Simulation summary

DFT (r2SCAN) gives a single oxygen vacancy flanked by 2 N that substitute for 2 O, near the interface of amorphous SiO₂ on amorphous InGaZnO₄ (0.7 Å into the a-InGaZnO₄ from interface 2) (remark: one site in one model; its depth differs with its charge; the same calculation in HSE06 missed its lab check) a +2/+1 CTL referenced to the VBM of amorphous InGaZnO₄ of 0.18 eV.
hybrid DFT (HSE06) gives oxygen interstitial near the heterointerface of an amorphous Al₂O₃ film on amorphous InGaZnO₄ (4.1 Å into the amorphous InGaZnO4 from interface 2, bonded to 1 Ga + 1 O + 1 Zn at charge 0, bonded to 1 Al + 2 In + 1 Zn at charge -2) (remark: one site in one model; a metastable level; not converged with the cell's size; its depth differs with its charge; this method missed its lab check) a 0/-1 CTL referenced to the VBM of amorphous InGaZnO₄ of 1.77 eV, a thermodynamic transition level (0/-1), energy below the conduction band minimum of amorphous InGaZnO₄ of 0.86 eV, a 0/-1 CTL referenced to the VBM of amorphous Al₂O₃ of 1.68 eV and a thermodynamic transition level (0/-1), energy below the conduction band minimum of amorphous Al₂O₃ of 3.76 eV.